With DFT (PBEsol), we obtain for a (111)-oriented film of LaIn<sub>3</sub> (~8 Å thick, outermost In replaced by Pb) (remark: doubtful) a distance from a replaced site to the nearest atom of the rest of the film of 3.329 Å.
Calculations on WMo<sub>5</sub> (space group No. 10) with DFT (PBEsol) yield a density of states within about 0.2 eV of the Fermi level of 0.588 states/eV per atom.
With DFT (PBE), we obtain for the neutral point defect V<sub>P</sub> (site 4 of 6) in InGa<sub>3</sub>Al<sub>2</sub>P<sub>6</sub> (space group No. 156) (cell size N<sub>atoms</sub> = 36) (remark: doubtful) a net spin moment of the cell of 0.250 μB and a largest spin moment on one atom of 0.028 μB.
Calculations on the (10-11) surface of TiO2 (space group P6222) (3.9 Å film) with DFT (PBE) (remark: doubtful: it includes the strain energy of another functional's geometry) yield a surface energy of 0.53 J/m². In the lab, TiO2 (rutile, P42/mnm) shows a mean surface energy of 2.2 J/m² (calorimetry).
Calculations on the diamond cubic Si(001) surface (6.8 Å layer with hydrogen surface passivation) with SCAN yield an ionization potential of 5.54 eV.
Calculations on the (10-10) surface of Pd2Si (space group P-62m) (16.8 Å film) with DFT (r2SCAN) yield a theoretical band gap of 0.00 eV. Experiment gives bulk Pd2Si (P-62m) a band gap of 0 eV (a metal, no gap).
With r2SCAN+D4, we obtain for the neutral point defect V<sub>In</sub> in ordered In<sub>0.5</sub>Ga<sub>0.5</sub>P (space group No. 156) (relative to the pure elements, supercell of 36 atoms) (remark: doubtful) a formation energy of 4.16 eV.
Calculations on a two-dimensional structure of Sb<sub>3</sub>GaSe<sub>3</sub>STe<sub>2</sub> with hybrid DFT (HSE06) yield a theoretical band gap of 0.70 eV.
With PBE+D3(BJ), we obtain for the point defect P<sub>Se</sub> (next to 3 Pt) in SnPtSe<sub>4</sub> (space group No. 164) (doped with 25% phosphorus) a lattice constant a of 3.808 Å, a lattice constant c of 10.16 Å, a mean distance from the doped site to its 3 nearest neighbours of 2.399 Å and a change in volume per atom of -5.654 %.
Calculations on the point defect Pd<sub>Co</sub> in B2 CoFe (space group No. 221) (doped with 25% palladium) with AM05 yield a net spin moment of the cell of 17.02 μB and a largest spin moment on one atom of 2.813 μB.
With DFT-LDA, we obtain for the point defect C<sub>N</sub> in Zn<sub>2</sub>NCl (space group No. 156) (with 11.1% carbon and +2% equibiaxial strain parallel to (0001) in the ordered crystal's frame) (remark: doubtful: the moment doesn't fit the electron count, so bands are partly filled on this k-mesh) a net spin moment of the cell of 0.556 μB and a largest spin moment on one atom of 0.171 μB.
Calculations on PbCdSnTeSe<sub>2</sub> (space group No. 8) with DFT (PBEsol) yield a formation energy of -0.40 eV per atom.